Calculated properties

Pd₅SnSi (space group P4/mmm), r2SCAN-relaxed structure / PBEsol + Boltzmann transport with a constant mean free path (remark: not checked against measurements) / [ρ(B) − ρ(0)]/ρ(0) (orbital, B ⊥ J, mean of three axes, Bλ = 100 T nm) 2.5 % / [ρ(B) − ρ(0)]/ρ(0) (orbital, B ⊥ J, mean of three axes, Bλ = 1000 T nm) 60 % / orbital magnetoresistance with field parallel to current (average of three axes, B times mean free path = 100 T nm) 0.67 % / orbital magnetoresistance with field parallel to current (average of three axes, B times mean free path = 1000 T nm) 16 %
YAu₃ (space group Pmmn), r2SCAN-relaxed structure, a < c < b / r2SCAN + Boltzmann transport with a constant mean free path (remark: not checked against measurements) / [ρ(B) − ρ(0)]/ρ(0) (orbital, B ⊥ J, mean of three axes, Bλ = 100 T nm) 2.5 % / [ρ(B) − ρ(0)]/ρ(0) (orbital, B ⊥ J, mean of three axes, Bλ = 1000 T nm) 66 % / orbital magnetoresistance with field parallel to current (average of three axes, B times mean free path = 100 T nm) 1.0 % / orbital magnetoresistance with field parallel to current (average of three axes, B times mean free path = 1000 T nm) 15 %